According to DFT-r2SCAN, Sr<sub>2</sub>Bi<sub>2</sub>O<sub>4</sub>BrCl (Amm2) (remark: doubtful: it includes the strain energy of another functional's geometry) has a formation enthalpy of -2.19 eV atom⁻¹.
According to rev-vdW-DF2, Mo<sub>Se</sub><sup>×</sup> in WMoS<sub>2</sub>Se<sub>2</sub> (P-6m2) (24-atom supercell, referenced to the pure elements) has a formation energy of 4.79 eV.
According to DFT-PBE, a (110) thin film of indium(III) arsenide (around 9 angstroms thick, outermost arsenic swapped out for phosphorus) has an EA of 4.19 eV.
At the DFT-r2SCAN level, the (11-20) surface plane of HgCdSTe (P3m1) (8.7 Å thin film) shows an EA of 4.34 eV.
According to DFT-PBEsol, Cl<sub>B</sub> in YB<sub>2</sub>C<sub>2</sub> (P4/mbm) (substitution level 1/16) has a DOS within ~0.4 eV of E<sub>F</sub> of 0.153 states/eV per atom.
According to PBE+D3(BJ), a nanosheet of InGaS<sub>2</sub> (P6<sub>3</sub>mc) (thickness of 2 layers) (remark: doubtful) has an EA of 4.90 eV.
According to PET-OMat-S (machine-learned potential), Au<sub>Pt</sub> (site 2 of 2) in PtPdGeSi (Pm) (substitution level 1/8) has an energy of substitution of 1.47 eV.
According to DFT-PBEsol, Mg3Zn2S5 (I4/mmm) has an a-axis length of 3.620 Å and a c-axis length of 25.59 Å.
At the DFT-PBEsol level, TiNb<sub>2</sub>TaAl<sub>8</sub> (Cm) shows a V/N of 15.8 Å^3/atom.
According to rev-vdW-DF2, a nanosheet of GST124 (R3m) (thickness of 2 layers) has an energy of cleavage of 0.40 J/m^2.
According to SevenNet-0+D3(BJ) (machine-learned potential), CdHgTe<sub>2</sub> (Cm) has a compression modulus of 40 GPa.
At the DFT-r2SCAN level, R8 germanium (R-3) shows a DOS within ~0.4 eV of E<sub>F</sub> of 0.094 states/eV per atom.
At the DFT-PBEsol level, MgCd<sub>3</sub>F<sub>8</sub> (Pm-3m) shows an ε<sub>∞</sub> (isotropic average) of 2.686, an orientationally averaged refractive index in the long-wavelength limit of 1.639 and a n<sub>e</sub> − n<sub>o</sub> of 0.000.
According to DFT (LDA), Cl<sub>i</sub><sup>×</sup> in CdI2-type magnesium dichloride (72-atom supercell at +1% equibiaxial strain parallel to (0001), Mg-rich growth conditions) (remark: doubtful: it includes the strain energy of another functional's geometry) has a formation energy of 4.95 eV.
At the DFT-PBEsol level, the (11-20) surface plane of IrCoNiSi<sub>6</sub> (P3m1) (3.9 Å thin film) shows a mean NN distance of 2.292 Å, a slab thickness d between the centres of the outermost atoms of 2.073 Å and a shortest interatomic distance d<sub>min</sub> of 2.255 Å.
At the AM05 level, the (101) surface plane of MoCo (P4/mmm) (17.0 Å thin film) shows a calculated VBM–CBM gap of 0.00 eV.
According to DFT-r2SCAN, the (001) surface plane of epsilon-FeSi-type nickel monosilicide (6.8 Å thin film) (remark: doubtful: it includes the strain energy of another functional's geometry) has a specific surface energy of 1.03 J/m^2.
According to PET-OMAD-S (machine-learned potential), B<sub>12</sub>P<sub>6</sub>As<sub>3</sub>Bi<sub>2</sub>Sb (Pm) has an arithmetic mean of the Voigt and Reuss shear moduli of 95.76 GPa, a modulus of elasticity (Hill average) of 232.6 GPa, a maximum zone-centre vibrational frequency of the computational cell of 725.6 cm-1, a mixing energy relative to B<sub>4</sub>P<sub>2</sub>AsSb and B<sub>4</sub>P<sub>2</sub>AsBi in the Pmm2 structure of 0.367 meV atom⁻¹, a polycrystalline Poisson's ratio ν (Hill average) of 0.214 and a polycrystalline longitudinal sound velocity of 6.947 km/s.
At the DFT-r2SCAN level, P<sub>C</sub> in HfZr<sub>2</sub>CN<sub>2</sub> (P-3m1) (substitution level 1/4) shows a DOS within ~0.4 eV of E<sub>F</sub> of 0.290 states/eV per atom.
At the DFT-PBE level, N<sub>i</sub><sup>×</sup> in Ge<sub>3</sub>Si<sub>3</sub>N<sub>8</sub> (Imm2) (simulation box of 28 atoms) shows a maximum host-atom displacement of 0.481 Å.
At the DFT-PBEsol level, a neutral Ti vacancy (site 1 of 4) in Ti3CN2 (C2/m) (36-atom cell) shows a DOS within ~0.4 eV of E<sub>F</sub> of 0.280 states/eV per atom.
According to HSEsol, the (001) surface plane of diamond cubic silicon (slab thickness 5.5 Å, H-passivated) has an IP of 5.89 eV.
At the DFT-PBEsol level, Va<sub>Te</sub><sup>×</sup> (next to 3 Sn) in TiSnS<sub>2</sub>Te<sub>2</sub> (P3m1) (simulation box of 24 atoms) (remark: doubtful) shows a DOS within ~0.4 eV of E<sub>F</sub> of 0.465 states/eV per atom.
According to DFT-PBEsol, Na<sub>Nb</sub><sup>×</sup> in Na<sub>2</sub>TaNbO<sub>6</sub> (R-3) (simulation box of 40 atoms) has a total magnetization of the cell of 4 Bohr magnetons and a highest spin magnetic moment among all atomic sites of 0.370 Bohr magnetons.
According to DFT (LDA), a nanosheet of ScBiSb<sub>2</sub>Te<sub>6</sub> (Pm) (thickness of 2 layers) (remark: doubtful) has an IP of 5.50 eV.
According to DFT (LDA), the (110) surface plane of chalcopyrite AGS (I-42d) (6.1 Å thin film) has an IP of 6.18 eV.
According to DFT-PBE, the (110) surface plane of CaF2-type nickel disilicide (9.6 Å thin film) has a mean NN distance of 2.326 Å, a slab thickness d between the centres of the outermost atoms of 7.793 Å and a shortest interatomic distance d<sub>min</sub> of 2.284 Å.
At the rev-vdW-DF2 level, Ca<sub>2</sub>SnGe<sub>2</sub> (P4/mbm) shows a DOS within ~0.4 eV of E<sub>F</sub> of 0.454 states/eV per atom.
According to DFT-r2SCAN, the (111) surface plane of fcc iridium (Fm-3m) (11.2 Å thin film) (remark: doubtful: it includes the strain energy of another functional's geometry) has a specific surface energy of 2.46 J/m^2.
According to HSE06@PBE, Ge2NI (Pmn21) has a calculated minimum direct energy gap of 1.425 eV.
According to DFT-PBE, the (001) surface plane of rock-salt scandium mononitride (Fm-3m) (15.8 Å thin film) has a mean NN distance of 2.218 Å, a slab thickness d between the centres of the outermost atoms of 13.42 Å and a shortest interatomic distance d<sub>min</sub> of 2.181 Å.
According to PET-OMat-S (machine-learned potential), the (0001) surface of hcp Ru (P63/mmc) (8.6 Å film) has a specific surface energy of 2.47 J/m^2.